Compound; Symmetry; System; Theory; Remark; Result
bare alpha-Al2O3 (0001); -; "C atom (bonded to 3 H and C; C-C 1.52 Å; one of 8 alike) of intact adsorbed Ta(NtBu)(NEt2)3, θ = 0.73 nm⁻²"; HSE06 ΔSCF on r²SCAN+rVV10 geometries; "not checked against measurements; partly dissociated, with a bond stretched by over 18%"; core-level C 1s binding-energy shift (relative to C bonded to 3 H and C in gaseous Ta(NtBu)(NEt2)3, a mean over 8 such atoms) -0.18 eV
Ru (hcp) sigma-7 (21-30)[0001] symmetric tilt boundary containing As; -; solute coverage of one atom per 0.61 nm²; r2SCAN; this method missed its lab check; E_seg,min (from a bulk Ru substitutional site, negative if bound) -1.64 eV
single adsorbed nickel atom on (0001)-oriented cobalt strained 3% in biaxial tension; -; -; r²SCAN+rVV10; not checked against measurements; hopping barrier along the easiest diffusion direction 0.056 eV
GaAl3P4; P-43m; Ca on Al's site, an ordered alloy; DD-RSH-CAM; "not converged with the cell's size; a lower state may be missing; this method missed its lab check"; "charge-state transition level (0/−) referenced to the VBM 0.55 eV; charge-state transition level (0/−) under the CBM 1.91 eV"
Pb-doped Σ3 (112)[1-10] symmetric tilt grain boundary in bcc Mo; -; solute coverage of one atom per 0.73 nm²; RPBE; only its sign in r2SCAN was checked against measurements; Δ(2γ_int) per solute atom in the Rice-Wang model, solute at its most stable site on either fracture surface (negative = embrittling) -3.30 eV
monolayer HfSe2 on a polar monolayer of α-In2Se3-type Al2Se3; -; 1×1 on 1×1 cells, the polar layer strained to fit, as the polar layer's dipole switches from away from HfSe2 to toward it; optB86b-vdW; "not checked against measurements; rough, as the gap is nearly or fully closed; sensitive to the choice of valence shells"; energy change per unit area 0.20 meV/Å²
zircon (ZrSiO4); -; F_{O}-N_{O} associate, charge -1, spin 1/2, about Cs symmetry, nucleus: Si with 4 O at 1.61 to 1.63 Å, 3.67 Å from the atom with the most spin, mean of 2 alike; r²SCAN on HSE06 geometries; this charge is never the stable one; net unpaired spin inside the atomic Voronoi polyhedron 0.006 electrons
Ge(111), with one H on each top Ge atom; -; 1.25 nm² cell; r²SCAN+rVV10; -; "highest occupied energy level in the top half of the slab with respect to vacuum -4.54 eV; lowest unoccupied eigenvalue of the upper half of the slab, aligned to the vacuum level -3.73 eV"